First-principles data

| crystal | case | theory | remark | +3/+1 trap level above the GaN valence band edge [eV] | +1/0 trap level above the GaN valence band edge [eV] |
|---|---|---|---|---|---|
| a Ga vacancy near the interface of SiO2 on GaN(1-100) | 0.6 Å into the GaN from interface 2, at a site bonded to 3 N + 1 O | HISS | one site in one model; includes a wider rearrangement of the stack; the carrier is trapped on other atoms nearby; not converged with the cell's size; the same calculation in HSE06 missed its lab check | 1.21 | 2.54 |